Computed values

hybrid DFT (HSE06) predicts that Co on Cu's site in Cu2O (Pn-3m) (with the pure elements as reservoirs) (remark: a hybrid suits this metal reservoir poorly; not checked against measurements) has a formation energy (EF = Eg/2) of -0.29 eV, a preferred defect charge q with the electron chemical potential at mid-gap of 0.00 e, a defect formation energy ΔHD,q (q = +1, EF = EV) of -0.93 eV and a defect formation energy ΔHD,q (q = 0, EF = EV) of -0.29 eV.